First-principles data

* α-Al2O3, point defect Sn_Al, net spin 1 μB at charge 0 and 0 μB at charge -1: r²SCAN (remark: one charge is never the lowest (negative U); such energies were too low in their lab check) vertical emission energy if radiative (electron capture at charge 0) 0.68 eV, vertical photoionization energy (electron release from charge -1) 3.64 eV, vertical emission energy if radiative (hole capture at charge -1) 3.51 eV, vertical photoionization energy (hole release from charge 0) 6.47 eV
* Ga-Zn-O in the amorphous phase (Ga:Zn at. ratio 1:5), Zn atom (with a share of the trapped electrons; neighbours O at 1.99, 1.99 and 2.00 Å; nearest metal Ga at 2.38 Å; 2.64 Å from the defect) at an O vacancy holding one H (charge -1; as H on metal; the missing O was bonded to 1 Ga and 3 Zn; nearest metals Ga at 1.7 Å, Zn at 1.8 Å, Zn at 2.3 Å, Zn at 2.6 Å and Zn at 3.1 Å): HSE06 ΔSCF on r2SCAN geometries (remark: not checked against measurements; a learned potential made the glass; it may ionize in a larger cell; metals trap two of the electrons, and in HSE06 such forms are almost never as stable as charge +1; without the cell's charged background, about 0.2 eV higher per unit of positive charge) core-level Zn 2p binding-energy shift (relative to its element's mean in the defect-free film) -0.60 eV
* GeSe2 with an amorphous structure, one NH3 molecule: PBE0-D3(BJ) on r2SCAN+rVV10 geometries (remark: not checked against measurements; a learned potential made the glass; in some cells counted from a lower form of the glass) solution energy at the lowest site (from the free gas, negative if bound, median over 5 cells) -0.72 eV
* orthorhombic Sb2Se3, point defect Ar_i: r2SCAN+rVV10 (remark: the guest may have taken a host atom's site) Bader charge of the Ar atom (defect charge +2) -0.05 e